Calculated properties

* AlB$_{2}$P$_{3}$ (11-20) [No. 156], 8.5-Å-thick slab: HSEsol IP 5.64 eV
* mercury (Hg) [No. 191], (11-20) surface, 5.6-Å-thick slab: PBEsol IP 4.33 eV
* clinoenstatite-type magnesium metagermanate (001), 5.1-Å-thick slab: PBE (remark: doubtful: the cells may differ in a second way, such as a distortion that only some of them made, so their differences needn't come from the stated change) IP 6.32 eV
* InGaS2, sheet: LDA (remark: doubtful) IP 6.54 eV